First-principles data

According to PBE+D3(BJ), a nanosheet of V2CO2 [I-4m2, No. 119] (3 layers) has a mean nearest-neighbor separation of 1.817 Å, a separation of the outermost nuclei along the surface normal of 16.77 Å and an average interlayer distance d of 6.290 Å. At the DFT (PBEsol) level, AlCu (10-10) [R-3m, No. 166] (4.0 Å film) shows a mean nearest-neighbor separation of 2.478 Å, a geometric slab thickness excluding atomic radii of 2.495 Å and a minimum distance between any two atoms of 2.467 Å. At the DFT (PBEsol) level, the (001) surface of TiSe [Pnma] (6.2 Å film) shows a mean nearest-neighbor separation of 2.525 Å, a geometric slab thickness excluding atomic radii of 5.116 Å and a minimum distance between any two atoms of 2.507 Å. According to DFT (PBE), a thin film exposing the (11-20) face of SrPbCl4 (about 8 Å thick ({110} on the underlying cubic axes), with Ca for the outermost Pb) has a mean nearest-neighbor separation of 2.899 Å, a separation of the outermost nuclei along the surface normal of 4.993 Å and a substituent–host NN distance in the slab of 2.748 Å.